[r2SCAN+rVV10] HfZrSnO6 (P42nm): cell volume per atom = 12.4 Å^3/atom
[r²SCAN] ordered In0.5Al1.5O3 (Pbca): cell volume per atom = 10.8 Å^3/atom
[r²SCAN] Ta2Si (I4/mcm): formation energy from the elements = -0.61 eV per atom [expt.: formation enthalpy -127 kJ/mol (298 K)]
[r²SCAN] SrNi4Si (Cccm): net magnetic moment μ = 0.00 μB/atom
[r²SCAN] BeSiN2 (Pmc2_1): rigidity modulus = 192 GPa, E = 456 GPa
[r²SCAN] Y2Fe2GaGe2Si (Amm2): cell volume per atom = 17.7 Å^3/atom
[r²SCAN] Hf3Zn2 (I4/mmm): net magnetic moment μ = 0.00 μB/atom
[r2SCAN+rVV10] Na4MgWO6 (C2/c): crystallographic density D_x = 4.94 g/cm³, decomposition energy ΔE_d (compound minus competing phases) = 12 meV atom⁻¹, E_coh = 4.98 eV per atom
[r2SCAN+rVV10] Al2HfTe5 (P-6m2): crystallographic density D_x = 5.75 g/cm³, decomposition energy ΔE_d (compound minus competing phases) = 178 meV atom⁻¹, E_coh = 3.86 eV per atom, N(E_F) = 0.35 per eV per atom
[r2SCAN+U] Mn2WO5 (Pbca): formation energy from the elements = -2.17 eV per atom
[r²SCAN] Fe2Al5Ge3 (R-3m): formation energy from the elements = 0.03 eV per atom
[r²SCAN] LaGaAl (10-13) (P6_3/mmc): specific surface energy = 1.18 J m-2
[r2SCAN+rVV10] CdSnSb2 (I-42d): cell volume per atom = 34.5 Å^3/atom
[r²SCAN] CaFeIn (I4/mmm): max. atomic moment = 2.92 Bohr magnetons, J_s = 0.47 T, abs(P(E_F)) = 12 %, energetic preference for ferromagnetism over the lowest-lying alternative ordering = 11 meV per magnetic atom
[r²SCAN] CrS (P2_1/c): crystallographic density D_x = 4.14 g/cm³, decomposition energy ΔE_d (compound minus competing phases) = 12 meV atom⁻¹, E_coh = 4.10 eV per atom [expt.: CrS (phase not stated): density 4.1 g/cm³, cohesive energy 824 kJ/mol (heats of formation)]
[r2SCAN+rVV10] NiGaSbS4 (Pnma): cell volume per atom = 21.0 Å^3/atom